Computed values

At the r2SCAN meta-GGA level, Sr$_{14}$Al$_{8}$Ge$_{3}$ (space group R$\bar{3}$, rhombohedral) shows an elastic stiffness constant C$_{11}$ of 52.5 GPa, an elastic stiffness constant C$_{12}$ of 18.6 GPa, an elastic stiffness constant C$_{13}$ of 19.0 GPa, an elastic stiffness constant C$_{33}$ of 61.5 GPa, an elastic stiffness constant C$_{44}$ of 22.4 GPa and an elastic stiffness constant C$_{14}$ of -2.1 GPa. According to r²SCAN+U, Li2CrTc3O8 (space group R3m) has an elastic stiffness constant C$_{11}$ of 305 GPa, an elastic stiffness constant C$_{12}$ of 118 GPa, an elastic stiffness constant C$_{13}$ of 91.6 GPa, an elastic stiffness constant C$_{33}$ of 279 GPa, an elastic stiffness constant C$_{44}$ of 63.3 GPa and an elastic stiffness constant C$_{14}$ of 14.8 GPa. At the r2SCAN meta-GGA level, Y3CuZn (space group Cmcm) shows an elastic stiffness constant C$_{11}$ of 110 GPa, an elastic stiffness constant C$_{12}$ of 40.0 GPa, an elastic stiffness constant C$_{13}$ of 34.5 GPa, an elastic stiffness constant C$_{22}$ of 89.1 GPa, an elastic stiffness constant C$_{23}$ of 41.9 GPa and an elastic stiffness constant C$_{33}$ of 107 GPa. At the r2SCAN meta-GGA level, magnesium carbodiimide (MgCN$_{2}$) (space group P6$_{3}$/mmc, hexagonal) shows an elastic stiffness constant C$_{11}$ of 156 GPa, an elastic stiffness constant C$_{12}$ of 46.5 GPa, an elastic stiffness constant C$_{13}$ of 58.1 GPa, an elastic stiffness constant C$_{33}$ of 404 GPa and an elastic stiffness constant C$_{44}$ of 4.9 GPa. At the r²SCAN+rVV10 level, Ba$_{4}$MnP$_{4}$ (space group P4$_{2}$/nmc, tetragonal) shows an elastic stiffness constant C$_{11}$ of 58.2 GPa, an elastic stiffness constant C$_{12}$ of 40.8 GPa, an elastic stiffness constant C$_{13}$ of 26.7 GPa, an elastic stiffness constant C$_{33}$ of 76.6 GPa, an elastic stiffness constant C$_{44}$ of 16.0 GPa and an elastic stiffness constant C$_{66}$ of 26.9 GPa. According to r²SCAN+rVV10, CH$_{3}$NdO$_{7}$S (space group P4$_{1}$, tetragonal) has an elastic stiffness constant C$_{11}$ of 95.7 GPa, an elastic stiffness constant C$_{12}$ of 5.7 GPa, an elastic stiffness constant C$_{13}$ of 28.5 GPa, an elastic stiffness constant C$_{33}$ of 103 GPa, an elastic stiffness constant C$_{44}$ of 29.5 GPa and an elastic stiffness constant C$_{66}$ of 12.1 GPa. According to r2SCAN meta-GGA, CrRh$_{5}$Ir$_{2}$ (space group I4/mmm, tetragonal) has an elastic stiffness constant C$_{11}$ of 451 GPa, an elastic stiffness constant C$_{12}$ of 191 GPa, an elastic stiffness constant C$_{13}$ of 186 GPa, an elastic stiffness constant C$_{33}$ of 434 GPa, an elastic stiffness constant C$_{44}$ of 204 GPa and an elastic stiffness constant C$_{66}$ of 210 GPa. At the r²SCAN+U level, FeGeF$_{6}$ (space group P$\bar{1}$, triclinic) shows an elastic stiffness constant C$_{11}$ of 51.9 GPa, an elastic stiffness constant C$_{12}$ of 1.8 GPa, an elastic stiffness constant C$_{13}$ of 30.7 GPa, an elastic stiffness constant C$_{22}$ of 54.2 GPa, an elastic stiffness constant C$_{23}$ of 28.2 GPa and an elastic stiffness constant C$_{33}$ of 93.1 GPa. According to r²SCAN+rVV10, BiNiIn$_{2}$S$_{6}$ (space group P2$_{1}$/m, monoclinic) has an elastic stiffness constant C$_{44}$ of 24.2 GPa, an elastic stiffness constant C$_{55}$ of 13.6 GPa, an elastic stiffness constant C$_{66}$ of 12.0 GPa, an elastic stiffness constant C$_{15}$ of 8.3 GPa, an elastic stiffness constant C$_{25}$ of -1.6 GPa and an elastic stiffness constant C$_{35}$ of -2.5 GPa. According to r2SCAN meta-GGA, LaMg$_{4}$Zn$_{2}$ (space group Cmmm, orthorhombic) has an elastic stiffness constant C$_{44}$ of 40.7 GPa, an elastic stiffness constant C$_{55}$ of 35.3 GPa and an elastic stiffness constant C$_{66}$ of 38.9 GPa. At the r²SCAN+rVV10 level, C$_{8}$H$_{12}$Br$_{2}$O (space group P$\bar{1}$, triclinic) shows an elastic stiffness constant C$_{11}$ of 20.5 GPa, an elastic stiffness constant C$_{12}$ of 10.1 GPa, an elastic stiffness constant C$_{13}$ of 4.0 GPa, an elastic stiffness constant C$_{22}$ of 18.6 GPa, an elastic stiffness constant C$_{23}$ of 10.1 GPa and an elastic stiffness constant C$_{33}$ of 23.0 GPa. According to r2SCAN meta-GGA, Sc$_{4}$AgZnGa$_{2}$ (space group R$\bar{3}$m, rhombohedral) has an elastic stiffness constant C$_{11}$ of 165 GPa, an elastic stiffness constant C$_{12}$ of 53.4 GPa, an elastic stiffness constant C$_{13}$ of 39.8 GPa, an elastic stiffness constant C$_{33}$ of 180 GPa, an elastic stiffness constant C$_{44}$ of 41.7 GPa and an elastic stiffness constant C$_{14}$ of -19.9 GPa. According to r2SCAN meta-GGA, ThV$_{2}$O$_{7}$·2H$_{2}$O (space group P$\bar{1}$, triclinic) has an elastic stiffness constant C$_{24}$ of 12.3 GPa, an elastic stiffness constant C$_{25}$ of 0.2 GPa, an elastic stiffness constant C$_{26}$ of -0.6 GPa, an elastic stiffness constant C$_{34}$ of 17.6 GPa, an elastic stiffness constant C$_{35}$ of -2.8 GPa and an elastic stiffness constant C$_{36}$ of -3.6 GPa. According to r2SCAN meta-GGA, ZrTi$_{2}$N (space group Cmmm, orthorhombic) has an elastic stiffness constant C$_{11}$ of 301 GPa, an elastic stiffness constant C$_{12}$ of 87.2 GPa, an elastic stiffness constant C$_{13}$ of 68.6 GPa, an elastic stiffness constant C$_{22}$ of 280 GPa, an elastic stiffness constant C$_{23}$ of 54.8 GPa and an elastic stiffness constant C$_{33}$ of 334 GPa. At the r2SCAN meta-GGA level, Sc2Fe2Si2C (space group C2/m) shows an elastic stiffness constant C$_{46}$ of 3.4 GPa. According to r²SCAN+rVV10, C$_{10}$H$_{8}$F$_{3}$NO (space group P$\bar{1}$, triclinic) has an elastic stiffness constant C$_{45}$ of -1.8 GPa, an elastic stiffness constant C$_{46}$ of -0.4 GPa and an elastic stiffness constant C$_{56}$ of 0.4 GPa.